When cubic Li2MgSi [No. 215] is calculated with r²SCAN, the electrons per atom (filled shells, Si 3p) is 4.4 and the band centre from the valence band top (filled shells, Si 3p) is -2.25 eV.

We ran r²SCAN on hexagonal BaAu6Sb4 [No. 174] and found that its colour CIELAB (L*) is 80, its colour CIELAB (a*) is 1, its colour CIELAB (b*) is 0.00 and its colour CIELAB (C*) is 1.

When tetragonal Ra2CmMoO6 [No. 139] is calculated with r2SCAN+U, the distance to the next valence band of its spin is 0.80 eV.

We ran r²SCAN on tetragonal SrCuSn6 [No. 123] and found that its absorption of a small sphere in water (400 to 700 nm) is 12 μm²/μm³ and its absorption of a small sphere in water (700 to 1350 nm) is 3.1 μm²/μm³.